| compound | symmetry | case | functional | surface energy per unit area [J/m^2] |
|---|---|---|---|---|
| tetragonal Ta2Si | I4/mcm | (101)-oriented surface, 3.9 Å thick | DFT-PBEsol | 2.70 |